First-principles data

clean Pt(111), surface Pt atom (bonded to H and 9 Pt; level with the adsorbate-free surface's top heavy atom; one of 4 alike) beside reacted SiH2Cl2 (split into Cl2Si (on Pt) and 2 × H (on Pt)), coverage = 0.94/nm2 by PBEsol ΔSCF on r²SCAN+rVV10 geometries (remark: its lab check passed, but had no case like this; other products may be lower) -> Pt 4f7/2 core-level binding energy (CLBE, Fermi-level reference, aligned to one measured peak) 70.84 eV, Pt 4f7/2 CLS relative to the substrate component -0.22 eV